- Ta68CsS8 (P4/mmm): r²SCAN magnetization M 0.00 μ_B/atom
- Dy15AsO24 (R3): HSE06 (remark: 4f levels left out) calculated direct band gap 4.45 eV, calculated SOC-corrected band gap 4.38 eV
- Hf2InN (P63/mmc), (10-11) surface: r²SCAN E_vac − E_F 3.87 eV
- Ti2CBi (R-3m): r2SCAN+rVV10 atomic volume 15.9 Å^3/atom
- PdIn3 (I-4): r²SCAN D_calc 8.66 g/cc, atomisation energy per atom 3.14 eV atom⁻¹, Fermi-level density of states 0.40 per eV per atom
- Ti2RbO4 (C2/m): r²SCAN magnetization M 0.00 μ_B/atom
- Ta7La7LiIO32 (100) surface (P1): r²SCAN E_surf 0.77 J m-2
- NaLiHfZr3N6 (P3112): r²SCAN magnetization M 0.00 μ_B/atom
- CuNiThLaSi2 (P3m1): r²SCAN magnetization M 0.00 μ_B/atom
- SiC (Pa-3): r²SCAN E_f 0.21 eV atom⁻¹ [observed: SiC (phase not stated): formation enthalpy = -65.3 kJ/mol (298 K)]
- GaAuMg (P-62m): r²SCAN magnetization M 0.00 μ_B/atom
- ZnBeO2 (I-42d): HSE06 E_f -2.15 eV atom⁻¹